| Compound | System | Functional | Remark | Shortest bond from adsorbate Fe to surface Cu [angstrom] | Shortest bond from adsorbate C to surface Cu [angstrom] | Shortest bond from adsorbate O to surface Cu [angstrom] | Maximum change in Fe–O bond length upon adsorption [angstrom] | Largest Δr(C–C) upon adsorption [angstrom] | Maximum change in C–O bond length upon adsorption [angstrom] |
|---|---|---|---|---|---|---|---|---|---|
| Fe(acac)3 on the bare copper (111) surface | intact molecule, surface coverage 0.67 nm^-2 | r2SCAN+rVV10 | partly dissociated, with a bond stretched by over 18% | 2.60 | 2.39 | 2.04 | 2.216 | 0.034 | 0.025 |